First-principles data

r2SCAN+rVV10 run on (101) surface of α-cristobalite SiO2 with 4.9 Q³ silanols/nm², band of the rock of CH3 bonded to C (mixed with the C-C stretch of CH3 bonded to C; the 3rd highest in wavenumber of 5 such; 6 modes per cell) at the reacting site after the step O-H* + Hf(OiPr)4 → O-Hf(OiPr)3* + iPrOH, 1.6 nm² cell (remark: the product may have lower forms) finished: contribution of the assigned motion to the band = 72 %